Calculations on a sheet of WMoS3Se with BLYP (remark: doubtful) yield a CBM depth below vacuum of 4.04 eV.